Calculated properties

| crystal | case | method | remark | ¹⁷O C_Q [MHz] |
|---|---|---|---|---|
| amorphous InGaZnO₄ quenched at 3 K/ps | O atom (bonded to 1 Ga and 2 Zn; 3.85 Å from the defect) at interstitial H (charge +1; as a hydroxyl; nearest metals In at 2.3 Å, Zn at 2.4 Å, Zn at 2.4 Å, Ga at 2.7 Å and In at 2.8 Å) | HSE06 on r2SCAN geometries | such values missed their lab check; a learned potential made the glass; includes a lasting rearrangement of the glass; the sign means little, as η is near 1 | 4.59 |